DFT results

We ran HSE06 hybrid DFT on the point defect Hf_Ca in triclinic CaGe2O5 (1 out of 4) (remark: doubtful: two programs disagree under PBEsol) and found that its energy of substitution is 1.6 eV.

When a (110) film of ZrTaC (about 9 Å thick (on the ordered crystal's own axes)) is calculated with N12, the computed band gap is 0.0 eV.